DFT results

We ran RPBE on diffusion of the W vacancy along the (211) twin boundary in C11b WSi2 (remark: not checked against measurements; may depend on the cell's width) and found that its segregation energy referenced to the identical defect in bulk WSi2 (negative values favor segregation) is -0.35 eV.